Calculated properties

We ran DFT-r2SCAN on tetragonal Ca3Pd2Ag (110) (P4/mmm, tetragonal) (d_slab = 7.5 Å) and found that its mean nearest-neighbour distance is 2.973 Å, its height difference between the highest and lowest nuclei in the film is 5.165 Å and its separation of the closest pair of atoms is 2.836 Å. When orthorhombic CsTlCu2Cl4 (100) (I222, orthorhombic) (d_slab = 18.4 Å) is calculated with DFT-r2SCAN, the mean nearest-neighbour distance is 2.416 Å, the height difference between the highest and lowest nuclei in the film is 17.28 Å and the separation of the closest pair of atoms is 2.100 Å. We ran DFT-r2SCAN on tetragonal Y5CuGa4 (101) (P4/mmm, tetragonal) (d_slab = 13.7 Å) and found that its mean nearest-neighbour distance is 2.927 Å, its height difference between the highest and lowest nuclei in the film is 12.80 Å and its separation of the closest pair of atoms is 2.649 Å. We ran DFT-PBEsol on a film, in (11-20) orientation, of Ba3Au (thickness ~14 Å, Cu replacing the outermost Au atoms) and found that its mean nearest-neighbour distance is 3.443 Å, its thickness excluding van der Waals radii is 11.51 Å and its dNN between a substituted site and the rest of the film is 3.112 Å. We ran DFT-r2SCAN on the (010) surface of Ta4CN (C2/m) (6.2 Å film) and found that its mean nearest-neighbour distance is 2.109 Å, its height difference between the highest and lowest nuclei in the film is 4.660 Å and its separation of the closest pair of atoms is 2.062 Å. When a film, in (11-20) orientation, of Ti2SnN (film thickness ~8 Å, plane indexed on the ordered lattice, Pb replacing the outermost Sn atoms) is calculated with DFT-PBEsol, the mean nearest-neighbour distance is 2.213 Å, the thickness excluding van der Waals radii is 6.918 Å and the dNN between a substituted site and the rest of the film is 2.971 Å. We ran DFT-HSE06 on trigonal Rb2NaRhCl6 (10-10) (P-3m1, trigonal) (d_slab = 18.0 Å) and found that its mean nearest-neighbour distance is 2.589 Å, its height difference between the highest and lowest nuclei in the film is 16.24 Å and its separation of the closest pair of atoms is 2.352 Å. When tetragonal Ti2Nb2CN3 (110) (P4mm, tetragonal) (d_slab = 6.5 Å) is calculated with DFT-r2SCAN, the mean nearest-neighbour distance is 2.074 Å, the height difference between the highest and lowest nuclei in the film is 4.728 Å and the separation of the closest pair of atoms is 1.985 Å. When the (110) surface of MgY2Au (P4/mmm) (10.4 Å film) is calculated with DFT-r2SCAN, the mean nearest-neighbour distance is 3.036 Å, the height difference between the highest and lowest nuclei in the film is 7.855 Å and the separation of the closest pair of atoms is 2.948 Å. When a film, in (010) orientation, of Bi5Sb7 (film thickness ca. 13 Å, Miller–Bravais indices {11-20} in the hexagonal parent, As substitution at the outermost Sb positions) is calculated with DFT-PBEsol, the mean nearest-neighbour distance is 2.853 Å, the thickness excluding van der Waals radii is 10.80 Å and the dNN between a substituted site and the rest of the film is 2.718 Å. When cubic Ti3Zn2O (001) (P4132, cubic) (d_slab = 8.4 Å) is calculated with DFT-r2SCAN, the mean nearest-neighbour distance is 2.177 Å, the height difference between the highest and lowest nuclei in the film is 7.651 Å and the separation of the closest pair of atoms is 1.904 Å. When trigonal Ta3Cu2Al3 (11-20) (P3m1, trigonal) (d_slab = 8.7 Å) is calculated with DFT-r2SCAN, the mean nearest-neighbour distance is 2.548 Å, the height difference between the highest and lowest nuclei in the film is 6.890 Å and the separation of the closest pair of atoms is 2.455 Å. We ran DFT-HSE06 on monoclinic SrSbO2Cl (010) (P21/m, monoclinic) (d_slab = 6.2 Å) and found that its mean nearest-neighbour distance is 2.229 Å, its height difference between the highest and lowest nuclei in the film is 4.509 Å and its separation of the closest pair of atoms is 1.911 Å. When trigonal RbCoBiCl6 (11-20) (P312, trigonal) (d_slab = 13.4 Å) is calculated with DFT-HSE06, the mean nearest-neighbour distance is 2.515 Å, the height difference between the highest and lowest nuclei in the film is 12.92 Å and the separation of the closest pair of atoms is 2.208 Å. We ran DFT-HSE06 on the (010) surface of Al4PAsSb2 (Cm) (6.2 Å film) and found that its mean nearest-neighbour distance is 2.448 Å, its height difference between the highest and lowest nuclei in the film is 4.856 Å and its separation of the closest pair of atoms is 2.322 Å. When the (110) surface of TlCl (Fm-3m) (11.2 Å film) is calculated with DFT-HSE06, the mean nearest-neighbour distance is 3.124 Å, the height difference between the highest and lowest nuclei in the film is 9.042 Å and the separation of the closest pair of atoms is 3.089 Å. When orthorhombic Ca2AuGa (010) (Amm2, orthorhombic) (d_slab = 8.2 Å) is calculated with DFT-r2SCAN, the mean nearest-neighbour distance is 2.809 Å, the height difference between the highest and lowest nuclei in the film is 6.298 Å and the separation of the closest pair of atoms is 2.512 Å. We ran DFT-PBEsol on a film, in (001) orientation, of RuGaO4 (~8 Å slab cut parallel to {101} of the tetragonal parent structure, with Se occupying the outermost O sites) and found that its mean nearest-neighbour distance is 1.991 Å, its thickness excluding van der Waals radii is 8.316 Å and its dNN between a substituted site and the rest of the film is 2.374 Å. When a two-dimensional structure of orthorhombic HfSe5 (Cmcm, orthorhombic) (1 monolayer) is calculated with r²SCAN+D3(BJ), the mean nearest-neighbour distance is 2.540 Å, the thickness excluding van der Waals radii is 5.179 Å, the a-axis lattice constant is 3.684 Å and the b lattice parameter is 12.32 Å. We ran DFT-r2SCAN on the (10-10) surface of MnGe (P6/mmm) (11.6 Å film) and found that its mean nearest-neighbour distance is 2.495 Å, its height difference between the highest and lowest nuclei in the film is 10.15 Å and its separation of the closest pair of atoms is 2.454 Å. When monoclinic Pt2AuZn6 (010) (C2/m, monoclinic) (d_slab = 3.8 Å) is calculated with DFT-r2SCAN, the mean nearest-neighbour distance is 2.554 Å, the height difference between the highest and lowest nuclei in the film is 3.207 Å and the separation of the closest pair of atoms is 2.521 Å. When orthorhombic TaVB3 (001) (Cmcm, orthorhombic) (d_slab = 6.1 Å) is calculated with DFT-r2SCAN, the mean nearest-neighbour distance is 1.983 Å, the height difference between the highest and lowest nuclei in the film is 4.683 Å and the separation of the closest pair of atoms is 1.740 Å. We ran DFT-r2SCAN on orthorhombic YScIr (001) (Pnma, orthorhombic) (d_slab = 4.3 Å) and found that its mean nearest-neighbour distance is 2.641 Å, its height difference between the highest and lowest nuclei in the film is 2.638 Å and its separation of the closest pair of atoms is 2.583 Å. We ran r²SCAN+D3(BJ) on a two-dimensional structure of monoclinic Sc2BiSbTe6 (Pm, monoclinic) (1 monolayer) and found that its mean nearest-neighbour distance is 2.936 Å, its thickness excluding van der Waals radii is 7.164 Å, its a-axis lattice constant is 4.233 Å and its b lattice parameter is 7.332 Å.